Computed values

gas-phase DEA reaction MoCl(NH2) + e⁻ → Mo(NH2) + Cl⁻ / r2SCAN-D4//ωB97X-D3(BJ) (remark: not checked against measurements; a structure keeps a stray imaginary mode) / thermochemical threshold at 0 K 0.89 eV
gas-phase ion-pair formation e⁻ + Se(iPr) → Se⁻ + iPr⁺ + e⁻ / CCSD(T)//ωB97X-D3(BJ) (remark: not checked against measurements) / thermochemical threshold at 0 K 7.99 eV
dissociative attachment of a free electron to CH3 (gas phase, products CH2⁻ and H) / ωB97M-V//ωB97X-D3(BJ) (remark: not checked against measurements) / thermochemical threshold at 0 K 4.06 eV
the gas-phase dissociative electron attachment e⁻ + SiCl4(NHMe2) → SiCl3(NHMe2)⁻ (as loosely held pieces) + Cl / r2SCAN-D4//ωB97X-D3(BJ) (remark: not checked against measurements) / thermochemical threshold at 0 K 1.60 eV
gas-phase dissociative ionization e⁻ + HfMeF3 → HfMeF2⁺ + F + 2 e⁻ / CCSD(T)//ωB97X-D3(BJ) (remark: not checked against measurements) / thermochemical threshold at 0 K 14.46 eV
gas-phase dissociative electron attachment e⁻ + Si(NMe2)(OH) → Si(OH) + NMe2⁻ / PBE0-D3(BJ)//ωB97X-D3(BJ) (remark: not checked against measurements) / thermochemical threshold at 0 K 3.46 eV
gas-phase ion-pair formation e⁻ + SnEtCl2 → SnCl2⁻ + C2H5⁺ + e⁻ / ωB97M-V//ωB97X-D3(BJ) (remark: not checked against measurements) / thermochemical threshold at 0 K 7.26 eV
dissociative electron ionisation of isolated In(AsH3) (products: In, AsH3⁺, 2 e⁻) / PBE0-D3(BJ)//ωB97X-D3(BJ) (remark: not checked against measurements) / thermochemical threshold at 0 K 9.80 eV
gas-phase dissociative electron attachment e⁻ + HfCl3(OtBu) → HfCl2(OtBu) + Cl⁻ / r2SCAN-D4//ωB97X-D3(BJ) (remark: not checked against measurements) / thermochemical threshold at 0 K 1.74 eV
gas-phase ion-pair formation e⁻ + Ta(OEt)3 → Ta(OEt)2⁺ + OEt⁻ + e⁻ / ωB97M-V//ωB97X-D3(BJ) (remark: not checked against measurements; a ground state's spin is unsure; spin-contaminated) / thermochemical threshold at 0 K 9.69 eV
gas-phase reaction e + HfCl4(PH3) → HfCl3(PH3) + Cl⁺ + 2e / B2GP-PLYP-D3(BJ)//ωB97X-D3(BJ) (remark: not checked against measurements) / thermochemical threshold at 0 K 18.04 eV
gas-phase dissociative electron attachment e⁻ + GeMe2(iPr) → GeMe(iPr)⁻ + CH3 / r2SCAN-D4//ωB97X-D3(BJ) (remark: not checked against measurements) / thermochemical threshold at 0 K 1.27 eV
gas-phase DEA reaction GaHI2 + e⁻ → GaI2 + H⁻ / CCSD(T)//ωB97X-D3(BJ) (remark: not checked against measurements) / thermochemical threshold at 0 K 2.36 eV
the gas-phase dissociative electron attachment e⁻ + BHEt → BEt + H⁻ / CCSD(T)//ωB97X-D3(BJ) (remark: not checked against measurements) / thermochemical threshold at 0 K 2.38 eV
dissociative attachment of a free electron to MoHCl4 (gas phase, products MoHCl3⁻ and Cl) / B2GP-PLYP-D3(BJ)//ωB97X-D3(BJ) (remark: not checked against measurements) / thermochemical threshold at 0 K 0.02 eV
gas-phase dissociative electron attachment e⁻ + SnMeBr → SnMe⁻ + Br / r2SCAN-D4//ωB97X-D3(BJ) (remark: not checked against measurements) / thermochemical threshold at 0 K 2.47 eV
gas-phase reaction e + SiOFBr → SiOBr + F⁺ + 2e / ωB97M-V//ωB97X-D3(BJ) (remark: not checked against measurements) / thermochemical threshold at 0 K 23.48 eV
reaction CrO2F(g) + e⁻ → CrOF⁺(g) + O(g) + 2e⁻ / B2GP-PLYP-D3(BJ)//ωB97X-D3(BJ) (remark: not checked against measurements; spin-contaminated) / thermochemical threshold at 0 K 13.17 eV
gas-phase dissociative electron attachment e⁻ + GeMe3 → GeMe2 + CH3⁻ / r2SCAN-D4//ωB97X-D3(BJ) (remark: not checked against measurements; a structure keeps a stray imaginary mode) / thermochemical threshold at 0 K 2.19 eV
reaction ReO2F(g) + e⁻ → ReO2⁺(g) + F(g) + 2e⁻ / CCSD(T)//ωB97X-D3(BJ) (remark: not checked against measurements; some of this molecule's thresholds have a large triples correction; a ground state's spin is unsure) / thermochemical threshold at 0 K 15.22 eV
gas-phase dissociative ionization e⁻ + Mo(NtBu)Cl → Mo(NtBu)⁺ + Cl + 2 e⁻ / r2SCAN-D4//ωB97X-D3(BJ) (remark: not checked against measurements) / thermochemical threshold at 0 K 10.98 eV
gas-phase dissociative ionization e⁻ + Mo(iPrCp)2H → Mo(iPrCp)H⁺ + iPrCp + 2 e⁻ / ωB97M-V//ωB97X-D3(BJ) (remark: not checked against measurements; a ground state's spin is unsure) / thermochemical threshold at 0 K 11.08 eV
gas-phase DEA channel SiH(NH2)3 + e⁻ → SiH(NH2)2 + NH2⁻ / r2SCAN-D4//ωB97X-D3(BJ) (remark: not checked against measurements) / thermochemical threshold at 0 K 3.89 eV
gas-phase dissociative electron attachment e⁻ + MgCp(NHMe) → Mg(NHMe)⁻ + Cp / ωB97M-V//ωB97X-D3(BJ) (remark: not checked against measurements) / thermochemical threshold at 0 K 2.51 eV
electron-attachment-induced NH2 loss from gas-phase In(NH2)3 giving In(NH2)2⁻ / B2GP-PLYP-D3(BJ)//ωB97X-D3(BJ) (remark: not checked against measurements) / thermochemical threshold at 0 K 1.18 eV
gas-phase OH⁺ formation via e⁻ + Si(O)H(OH) → Si(O)H + OH⁺ + 2e⁻ / r2SCAN-D4//ωB97X-D3(BJ) (remark: not checked against measurements) / thermochemical threshold at 0 K 18.20 eV
gas-phase dissociative electron attachment e⁻ + ZrMeCl3 → ZrCl3⁻ + CH3 / CCSD(T)//ωB97X-D3(BJ) (remark: not checked against measurements; a ground state's spin is unsure) / thermochemical threshold at 0 K 1.54 eV
gas-phase dissociative ionization e⁻ + SiPh(OMe)2 → Si(OMe)2⁺ + Ph + 2 e⁻ / B2GP-PLYP-D3(BJ)//ωB97X-D3(BJ) (remark: not checked against measurements) / thermochemical threshold at 0 K 10.63 eV
gas-phase dissociative ionization e⁻ + BH(OtBu) → BH⁺ + OtBu + 2 e⁻ / ωB97M-V//ωB97X-D3(BJ) (remark: not checked against measurements) / thermochemical threshold at 0 K 14.83 eV
gas-phase dissociative ionization e⁻ + SnMe3(O2CH) → SnMe2(O2CH)⁺ + CH3 + 2 e⁻ / r2SCAN-D4//ωB97X-D3(BJ) (remark: not checked against measurements) / thermochemical threshold at 0 K 8.90 eV
gas-phase dissociative electron attachment e⁻ + BiPh3 → BiPh2⁻ + Ph / ωB97M-V//ωB97X-D3(BJ) (remark: not checked against measurements) / thermochemical threshold at 0 K 1.21 eV
electron-induced heterolytic cleavage SiH2ClI → SiHClI⁺ + H⁻ in the gas phase / r2SCAN-D4//ωB97X-D3(BJ) (remark: not checked against measurements) / thermochemical threshold at 0 K 10.57 eV